First-principles data

PBEsol on r2SCAN geometries run on Ru2Al3 (I4/mmm), Cu migration by the vacancy mechanism, on Al's site, paired with a vacancy of Al (remark: the same calculation in r2SCAN missed its lab check; an upper bound) finished: diffusion activation energy at constant vacancy concentration = 0.82 eV
rev-vdW-DF2 run on reaction cyclo[C(CH3)(NCH3)N(CH3)Si]* → SiC(CH3)(NCH3)2* on Ni/Si-terminated NiSi(010) (axes b < a < c) (remark: the barrier may be far too high, as the path may not begin at the reactant's lowest pose) finished: TS Si···N distance (bond cleavage) = 2.21 Å, magnitude of the TS imaginary frequency with the slab atoms held fixed = 127 cm-1, net charge on the adsorbate at the saddle point (Bader partitioning) = -0.97 e, ΔZPE‡ (forward) = -0.03 eV
B3LYP-D4/C-PCM with no outer waters run on [Hf(C₃H₄O₃)(OH)₄]²⁻(aq), distorted octahedral, singlet, ligand bound by 1 alcohol O and 1 carboxyl O; ligand, in any protonation state: L-lactate finished: d(O–H) of the most positively charged hydrogen = 0.967 Å, zero-point energy = 313.2 kJ mol⁻¹, CN(Hf) = 6
r2SCAN ΔSCF on r2SCAN+rVV10 geometries run on bare (110)-oriented molybdenum surface, N atom (bonded to 2 C and Mo, and to Mo of the surface; one of 3 alike) of intact adsorbed Mo(NMe2)4, adsorbed at an areal density of 0.89/nm² (remark: its lab check passed, but had no case like this; partly dissociated, with a bond stretched by over 18%) finished: N 1s BE (vs. EF, one-point calibration to experiment) = 398.47 eV